First-principles data

[a test of r²SCAN's magnetic order (no splitting calculated)] KZnMnF6 in Fddd: mean altermagnetic splitting in HSE06 = 0.000 eV